Simulation summary

Ti<sub>4</sub>N<sub>5</sub> (space group I4/m, tetragonal), (100) face | DFT (PBEsol) | surface energy: 1.52 J m-2
ThNi<sub>3</sub>B (space group Imma, orthorhombic), (121) face, treated as non-magnetic | r2SCAN+rVV10 | surface energy: 2.12 J m-2